Zn2Al3GaO8 in R-3m by HSE06 (remark: doubtful: it includes the strain energy of another functional's geometry) -> ΔE_mix vs. Fd3̄m ZnGa₂O₄ and Fd3̄m ZnAl₂O₄ 5.662 meV per atom
ZnAlGaO4 in Imma by SCAN+rVV10 -> ΔE_mix vs. Fd3̄m ZnGa₂O₄ and Fd3̄m ZnAl₂O₄ 8.692 meV per atom